{"formula": "zinc-blende Ge0.5Si0.5", "sg": "F-43m, #216", "case": "Ca_Si, off-center calcium in the -2 charge state, ordered host model", "xc": "r²SCAN", "distance from Ca to Ge (the 3 nearest Ge among the neighbors of Ca and of its starting site) [Å]": 2.82, "stretching force constant between Ca and Ge (the 3 nearest Ge among the neighbors of Ca and of its starting site) [eV/Å²]": 4.5, "distance from Ca to Ge (the 4th nearest Ge among the neighbors of Ca and of its starting site) [Å]": 2.86, "stretching force constant between Ca and Ge (the 4th nearest Ge among the neighbors of Ca and of its starting site) [eV/Å²]": 4.3}
{"formula": "diamond-cubic Ge", "sg": "Fd-3m", "case": "Ca on Ge's site, charge -2, Ca relaxed off the site, like an interstitial beside a vacancy", "xc": "PBEsol", "remark": "its small supercell probably lowers the symmetry; from a small supercell, whose images affect the defect strongly", "distance from Ca to Ge (the 3 nearest Ge among the neighbors of Ca and of its starting site) [Å]": 2.84, "distance from Ca to Ge (the 4th nearest Ge among the neighbors of Ca and of its starting site) [Å]": 2.91, "distance from Ca to Ge (the 5th to 7th nearest Ge among the neighbors of Ca and of its starting site) [Å]": 3.20}